Simulation summary

| Crystal | Space group | Functional | ρ(300 K) [μΩ-cm] |
|---|---|---|---|
| orthorhombic AuCaPd | Imma | PBEsol | 11 |